r²SCAN+rVV10 gives GdCoAl5 (Cmcm) a site magnetic moment (max.) of 7.17 μB, a net magnetization of 0.00 T, an unsigned degree of spin polarisation at E_F of 0.00 % and an energy of the lowest non-ferromagnetic order relative to the ferromagnetic state of -17 meV per magnetic atom.

HSE06, as a correction to r²SCAN+rVV10 predicts that the ScInTe3(010) surface (Cmc2_1) has an E_vac − E_VBM (HSE06) of 5.32 eV and a hybrid-functional (HSE06) electron affinity at the most stable facet of 4.31 eV.

r²SCAN predicts that a dilute Sn solute in Y16Rh15Sn (Fm-3m) (remark: with the Sn on Y) has an enthalpy of solution of the dopant of -0.62 eV, a dopant solution enthalpy ΔH_sol at the solid solubility limit of 0.48 eV, a volume change per dopant atom of -7.9 Å^3 and a vacancy–solute binding energy E_b of 0.20 eV.

r²SCAN predicts that a dilute Si solute in Hf4AlC2 (Cmcm) has a solution energy of Si on the C site of 0.08 eV, an E_sol(Si_C) at the solubility limit of 2.08 eV and a change in supercell volume on replacing one carbon atom with silicon of 14.1 Å^3.

r²SCAN predicts that a dilute Sc solute in Zr2AlC MAX phase (P63/mmc) has a Sc solution enthalpy at saturation of 0.43 eV and a ΔV_rel(Sc) of 0.7 Å^3.

r²SCAN gives CaMgCu4 (F-43m) a net spin moment of 0.0 μ_B/atom.

r²SCAN predicts that the Ca7Mg(O2)8(01-1) surface (P1) has a surface energy per unit area of 0.7 J/m^2.

r²SCAN+rVV10 gives TbCu3Te3 (R-3) a calculated density of 7.42 g/cm³ and an energy relative to the most stable decomposition products of 39 meV/atom. In experiments on TbCu3Te3 (trigonal, P-3), the density is 7.252 g/cm³ (X-ray).